DFT results

At the rSCAN level, the neutral N interstitial in Ca₈PdAu₅ (space group I4̄) (pure-element reservoirs, 28-atom supercell) (remark: doubtful: it includes the strain energy of another functional's geometry) shows a formation energy of -0.69 eV.

According to hybrid DFT (HSE06), SrRuOsO6 (space group P312) (remark: doubtful) has a computed widest gap near the Fermi level of 1.405 eV, a computed gap between filled and empty levels of 1.405 eV and a largest spin moment on one atom of 1.515 μB.

At the DFT (r2SCAN) level, a neutral vacancy on the As sublattice in MgNi₄As₂ (space group P4₂/mnm) (28-atom host supercell) shows a density of states within about 0.4 eV of the Fermi level of 0.610 states/eV per atom.

According to PET-OMAD-S+D3(BJ) (machine-learned potential), Cs₂CaZn₂Se₂S₂ (space group C2/m) has a shear modulus (Hill average) of 22.11 GPa, a Young's modulus (Hill average) of 54.45 GPa, a highest zone-centre vibration of the computed cell of 275.6 cm⁻¹, an energy of mixing from Cs2CaZn2S4 and Cs2CaZn2Se4 in the C2/m structure of 9.499 meV/atom, a Poisson's ratio (Hill average) of 0.231 and a longitudinal speed of sound in a polycrystal of 3.636 km/s.

According to r²SCAN+SOC, Te substituting for As (site 5 of 7) in InGa6As7 (space group Cm) (1 in 21) has a computed widest gap near the Fermi level of 0.233 eV and a computed gap between filled and empty levels of 0.000 eV.

At the hybrid DFT (HSE06) level, Cs₂RbFeF₆ (space group Fm3̄m) shows a volume of 20.1 Å³/atom.

At the r²SCAN+D3(BJ)-ATM level, a neutral vacancy on the Se sublattice in Fr₂CdSe₂ (space group Ibam) (pure-element reservoirs, 30-atom supercell) (remark: doubtful: it includes the strain energy of another functional's geometry) shows a formation energy of 3.16 eV.

At the DFT-PBEsol level, PtPd₃Te₈ (space group P3̄m1) shows an elastic constant C33 of 81.30 GPa, an elastic constant C44 of 35.91 GPa, a Poisson's ratio (Hill average) of 0.290, a longitudinal speed of sound in a polycrystal of 3.609 km/s, a transverse speed of sound in a polycrystal of 1.962 km/s and an elastic Debye temperature of 226.0 K.